PBE+D3(BJ) gives ordered BiSbSe1.5Te0.5S [Pm] a calculated density of 6.641 g/cc, an average nearest-neighbor distance of 2.803 Å, a lattice parameter a of 7.033 Å, a unit cell dimension b of 4.076 Å, a c of 19.21 Å and a β (conventional cell) of 98.26 degrees.

DFT-PBE predicts that YMn6Si4Ge2 [P6/mmm] has a calculated density of 6.272 g/cc, an average nearest-neighbor distance of 2.468 Å, a lattice parameter a of 5.087 Å, a c of 7.989 Å and a mean interatomic distance between silicon and its 8 nearest neighbouring atoms of 2.597 Å.

DFT-PBEsol predicts that GeSc2SeTe2S [Imm2] has a calculated density of 5.046 g/cc, an average nearest-neighbor distance of 2.712 Å, a lattice parameter a of 5.523 Å, a unit cell dimension b of 5.536 Å, a c of 11.38 Å and a mean interatomic distance between tellurium and its 4 nearest neighbouring atoms of 2.806 Å.

DFT-r2SCAN gives Nb6SiC2N3 [Amm2] a calculated density of 7.444 g/cc, an average nearest-neighbor distance of 2.262 Å, a lattice parameter a of 5.981 Å, a unit cell dimension b of 2.986 Å, a c of 16.28 Å and a mean interatomic distance between carbon and its 6 nearest neighbouring atoms of 2.274 Å.

DFT-PBE gives InGa5P3As3 [P31m] a calculated density of 4.678 g/cc, an average nearest-neighbor distance of 2.437 Å, a lattice parameter a of 6.955 Å, a c of 6.620 Å, a mean interatomic distance between indium and its 4 nearest neighbouring atoms of 2.604 Å and a mean interatomic distance between gallium and its 4 nearest neighbouring atoms of 2.442 Å.

DFT (LDA) predicts that MgSc7 [P-6m2] has a calculated density of 3.148 g/cc, an average nearest-neighbor distance of 3.114 Å, a lattice parameter a of 6.412 Å, a c of 5.023 Å, a mean interatomic distance between scandium and its 12 nearest neighbouring atoms of 3.162 Å and a mean interatomic distance between magnesium and its 12 nearest neighbouring atoms of 3.168 Å.

DFT-r2SCAN gives Si2CSn [Cm] a calculated density of 4.355 g/cc, an average nearest-neighbor distance of 2.067 Å, a lattice parameter a of 14.03 Å, a unit cell dimension b of 3.522 Å, a c of 6.485 Å and a β (conventional cell) of 117.1 degrees.

PBE+D3(BJ) predicts that ordered In0.5Ga0.5S0.5Te0.25Se0.25 [P31m] has a calculated density of 4.967 g/cc, an average nearest-neighbor distance of 2.542 Å, a lattice parameter a of 6.712 Å, a c of 16.45 Å, a mean interatomic distance between selenium and its 3 nearest neighbouring atoms of 2.614 Å and a mean interatomic distance between tellurium and its 3 nearest neighbouring atoms of 2.788 Å.

DFT-PBE predicts that Ca2ScVO6 [I4/m] has a calculated density of 3.861 g/cc, an average nearest-neighbor distance of 2.015 Å, a lattice parameter a of 5.444 Å, a c of 7.894 Å and a mean interatomic distance between calcium and its 12 nearest neighbouring atoms of 2.762 Å.

rev-vdW-DF2 predicts that ordered SnS0.125Se0.625Te0.25 [Pm] has a calculated density of 6.000 g/cc, an average nearest-neighbor distance of 2.788 Å, a lattice parameter a of 8.997 Å, a unit cell dimension b of 4.252 Å, a c of 12.62 Å and a β (conventional cell) of 110.7 degrees.

DFT-PBEsol predicts that Zr2TaSi9C12 [P31m] has a calculated density of 4.526 g/cc, an average nearest-neighbor distance of 1.925 Å, a lattice parameter a of 5.510 Å, a c of 10.61 Å, a mean interatomic distance between tantalum and its 4 nearest neighbouring atoms of 2.040 Å and a mean interatomic distance between zirconium and its 4 nearest neighbouring atoms of 2.129 Å.

DFT (LDA) gives CsHgSbSe2S [Cmc21] a calculated density of 6.140 g/cc, an average nearest-neighbor distance of 2.734 Å, a lattice parameter a of 4.166 Å, a unit cell dimension b of 15.26 Å, a c of 10.98 Å and a mean interatomic distance between selenium and its 3 nearest neighbouring atoms of 2.756 Å.

DFT-PBE predicts that ordered Cd0.2Mg0.6Zn0.2O [Cm] has a calculated density of 4.207 g/cc, an average nearest-neighbor distance of 2.011 Å, a lattice parameter a of 11.04 Å, a unit cell dimension b of 3.324 Å, a c of 8.176 Å and a β (conventional cell) of 119.5 degrees.

DFT-r2SCAN gives ZnAg3 [P63/mmc] a calculated density of 9.799 g/cc, an average nearest-neighbor distance of 2.831 Å, a lattice parameter a of 5.722 Å, a c of 4.649 Å, a mean interatomic distance between zinc and its 12 nearest neighbouring atoms of 2.851 Å and a mean interatomic distance between silver and its 12 nearest neighbouring atoms of 2.858 Å.

DFT-r2SCAN predicts that LaThW2B8 [Amm2] has a calculated density of 9.957 g/cc, an average nearest-neighbor distance of 2.060 Å, a lattice parameter a of 3.747 Å, a unit cell dimension b of 7.557 Å, a c of 9.718 Å and a mean interatomic distance between thorium and its 18 nearest neighbouring atoms of 2.923 Å.

DFT-PBEsol gives ordered K4Zn0.5Hg0.5PAs [Pm] a calculated density of 2.657 g/cc, an average nearest-neighbor distance of 2.882 Å, a lattice parameter a of 9.510 Å, a unit cell dimension b of 5.649 Å, a c of 9.786 Å and a β (conventional cell) of 110.0 degrees.